formula & symmetry & case & functional & remark & result \\
\hline
tetragonal CoGa₅Zr & P4/mmm, no. 123 & - & r²SCAN & - & N(E) within ~0.2 eV of E_F 0.344 states/eV per atom \\
tetragonal BaHf₃O₉Sr₂ & P4/mmm, no. 123 & - & GGA-PBEsol & - & average volume per atom 14.0 Å3/atom \\
trigonal CsGeI₆Sb & P312, no. 149 & - & GGA-PBEsol & - & average volume per atom 48.4 Å3/atom \\
orthorhombic CuPdRhTi & Pmmm, no. 47 & at the lattice parameters of ZrRhPdCu & rev-vdW-DF2 & - & calculated band gap E_g 0.00 eV \\
cubic F₆Tl₂V & Fm-3m, no. 225 & uniaxial strain ε = -0.8% along [111] & r²SCAN & doubtful: the cells may be in different spin or electronic states, so their differences needn't come from the stated change & lowest zone-centre optic mode frequency (negative when imaginary) -932.7 cm^-1 \\
orthorhombic PtTa₅ & Cmmm, no. 65 & - & HSE & - & N(E) within ~0.2 eV of E_F 0.490 states/eV per atom \\
tetragonal AuKSi₂ & P4/mmm, no. 123 & - & HSE & - & calculated band gap E_g 0.81 eV \\
cubic copper(I) tetracyanoborate & P-43m, no. 215 & uniaxial strain ε = -3% along [001] & r²SCAN & - & E_strained − E_unstrained 0.561 meV atom⁻¹; uniaxial stress (+ tensile, − compressive) -0.370 GPa \\
trigonal As₂Be₂Zn & P3m1, no. 156 & - & PET-OMat-S (machine-learned potential) & - & average volume per atom 17.8 Å3/atom \\
orthorhombic AlIr₂Mg₂ & Immm, no. 71 & - & r2SCAN-L & - & calculated band gap E_g 0.00 eV \\
Ga3AlP2As2 & Pmm2 & at 0.5 GPa & r2SCAN+D3(BJ) & - & lowest zone-centre optic mode frequency (negative when imaginary) 73.87 cm^-1; orientationally averaged electronic relative permittivity ε_r,∞ 9.484; isotropically averaged refractive index n(λ → ∞) 3.080 \\
CdGa4Bi4Te & R3m & -1.5% biaxial strain in the (11-20) plane & GGA-PBEsol & - & average volume per atom 31.6 Å3/atom \\
cubic AgF₆Fr₂Ga & Fm-3m, no. 225 & - & r²SCAN & doubtful & directionally averaged hole effective mass (harmonic mean) 2.462 m₀ \\
tetragonal MgTi & P4/nmm, no. 129 & - & GGA-PBEsol & doubtful & N(E) within ~0.2 eV of E_F 0.576 states/eV per atom; ⟨v_F⟩ 2.879 10⁵ m/s \\
monoclinic PbPdS₄ & C2/m, no. 12 & - & rVV10 & without LO-TO splitting & maximum zone-center phonon frequency (no LO-TO splitting) 294 cm^-1 \\
cubic BiCl₆LiRb₂ & Fm-3m, no. 225 & - & HSE & - & ΔE_f -1.65 eV per atom \\